ThAl2 (Fd-3m) was studied in r2SCAN+rVV10, where its near-Fermi-level density of states (DOS, window half-width ≈ 0.4 eV) equals 0.742 states/eV per atom. A neutral vacant tin site (site 1 of 2) in Ni3AgCu2Sn2 (Cmmm) (supercell of 32 atoms) was studied in DFT (r2SCAN), where its near-Fermi-level density of states (DOS, window half-width ≈ 0.4 eV) equals 0.510 states/eV per atom. Hf2CuAl3 (Cm) was studied in DFT-PBE, where its near-Fermi-level density of states (DOS, window half-width ≈ 0.4 eV) equals 0.373 states/eV per atom. Within LAK, RhNiAs (P4/nmm) is found to have a near-Fermi-level density of states (DOS, window half-width ≈ 0.4 eV) of 0.213 states/eV per atom. Copper-site nickel (site 5 of 6) in Co4Cu3 (P3m1) (Ni doping level: 16.7%) was studied in optB86b-vdW, where its near-Fermi-level density of states (DOS, window half-width ≈ 0.4 eV) equals 0.886 states/eV per atom, its DOS spin polarization near EF equals -51.68 %, its total spin moment per cell equals 12.75 μB and its maximum atom-resolved spin moment equals 1.589 μB. Within DFT-PBEsol, nickel-site platinum (next to 4 Ni and 8 Ru) in Ru3CoNi4 (P2/m) (sublattice concentration 1/16) is found to have a near-Fermi-level density of states (DOS, window half-width ≈ 0.4 eV) of 1.423 states/eV per atom, a DOS spin polarization near EF of -17.17 %, a total spin moment per cell of 12.17 μB and a maximum atom-resolved spin moment of 1.765 μB. Ta substituting for Nb in WC-type NbN (P-6m2) (12.5% Ta) was studied in optB88-vdW, where its near-Fermi-level density of states (DOS, window half-width ≈ 0.4 eV) equals 0.118 states/eV per atom. Within GFN1-xTB (tight binding), PbCSi6 (R3m) is found to have a near-Fermi-level density of states (DOS, window half-width ≈ 0.4 eV) of 0.400 states/eV per atom. Ga3NPAs (P3m1) was studied in DFT (r2SCAN), where its near-Fermi-level density of states (DOS, window half-width ≈ 0.4 eV) equals 0.069 states/eV per atom. Within DFT-PBEsol, sodium-site indium in NaSn5 (P-421m) (sublattice concentration 1/4) is found to have a near-Fermi-level density of states (DOS, window half-width ≈ 0.4 eV) of 0.264 states/eV per atom. Within DFT-PBE, a neutral vacant titanium site in TiNiSi2 (P4/mmm) (supercell of 32 atoms) is found to have a near-Fermi-level density of states (DOS, window half-width ≈ 0.4 eV) of 0.511 states/eV per atom. Within DFT-PBE, HgMnO3 (Pm-3m) (remark: doubtful) is found to have a near-Fermi-level density of states (DOS, window half-width ≈ 0.4 eV) of 0.336 states/eV per atom and a DOS spin polarization near EF of 62.02 %.